DFT results

Crystal; Symmetry; Case; Functional; Remark; Result
Li2TlAsSe4; I-42m, No. 121; -; DFT-PBEsol; -; "elastic tensor component C33 29.26 GPa; elastic tensor component C44 11.20 GPa; highest zone-center phonon frequency of the computed cell 323.4 1/cm; Poisson's ratio from the Hill-averaged bulk and shear moduli 0.300; longitudinal sound velocity vl (polycrystalline) 2.898 km s⁻¹; transverse acoustic velocity vT in polycrystalline form 1.549 km s⁻¹"
L12 TiRh3; -; -; PBEsol+DMFT; -; "maximum long-time d-shell magnetic moment in the paramagnetic phase 0.092 μB; instantaneous d-shell moment (maximum over sites) 1.556 μB"
Yb2Si2O7; C2/m, No. 12; nitrogen at the oxygen position (N_O) (site 1 of 3), 14.3% N-doped; DFT-PBEsol; -; density of states N(E) averaged over approximately EF ± 0.4 eV 2.830 states/eV per atom
CoCu3Al4; P4/mmm; (110) surface, 4.1 Å film; DFT-PBEsol; -; work function φ 4.68 eV
Zn8Se4TeS3; R3m, No. 160; -; DFT-HSE06; -; ΔHf -0.84 eV atom⁻¹
TiMo2; I4/mmm, No. 139; hafnium at the titanium position (Hf_Ti), 1/9 substitution; r2SCAN+SOC; doubtful: it includes the strain energy of another functional's geometry; ΔE_sub 0.23 eV
mcbirneyite (Cu3V2O8); -; (0 0 1) face, film thickness 6.1 Å; DFT-r2SCAN; -; VBM depth below vacuum 6.82 eV
Hf6C5O; C2/m; -; HSEsol; -; theoretical energy band gap 0.00 eV
Sn2SiTeSe2S; Cm; -; DFT-HSE06; -; ΔHf -0.37 eV atom⁻¹
AgTaS3; Cmcm, No. 63; platinum at the silver position (Pt_Ag), 1/6 substitution; r2SCAN-L; doubtful: it includes the strain energy of another functional's geometry; ΔE_sub 1.13 eV
C15 TaV2; Fd-3m, No. 227; scandium at the vanadium position (Sc_V), 1/16 substitution; DFT-r2SCAN; -; density of states N(E) averaged over approximately EF ± 0.4 eV 1.306 states/eV per atom
Cu3BiS4; Pmn21; Mo substituting for Bi, 1 in 4; r2SCAN+D3(BJ)-ATM; -; density of states N(E) averaged over approximately EF ± 0.4 eV 0.533 states/eV per atom
InSb4Te7; P-3m1, No. 164; neutral interstitial boron atom (B_i), 36-atom simulation cell, with respect to the elemental phases; rev-vdW-DF2; -; E_f 1.92 eV
Sr3IrO6; P21/c; Y substituting for Sr (8-fold site), 1 in 12; DFT-PBEsol; "not the ground state; doubtful: the cell isn't fully relaxed"; theoretical HOMO-LUMO gap 0.000 eV
Nb12PtSn3; Pmmm, No. 47; neutral vacant niobium site (Va_Nb) (site 1 of 5), calculated in a cell of 32 atoms; DFT-HSE06; -; density of states N(E) averaged over approximately EF ± 0.4 eV 0.720 states/eV per atom
MgLaIrGe2; I-4m2, No. 119; -; DFT-HSE06; -; density of states N(E) averaged over approximately EF ± 0.2 eV 0.316 states/eV per atom